At the BEEF-vdW level, orthorhombic Ba$_2$TaVN$_6$ (space group Amm2, no. 38) (remark: doubtful: the cell and its end members may not have kept one structure) shows an energy of mixing from BaVN3 and BaTaN3 in the Cmcm structure of 12.15 meV/atom.